First-principles data

compound, space group, functional, net moment [μB per atom]
rhombohedral La3MgRu9Rh6InAs48, No. 148, r2SCAN, 0.0
rhombohedral Cs4MgI6 (cesium magnesium iodide), No. 167, r2SCAN, 0.0
Au2TeBr6, R-3, r2SCAN+rVV10, 0.0
Sr2ZnUO6, P21/c, r2SCAN, 0.0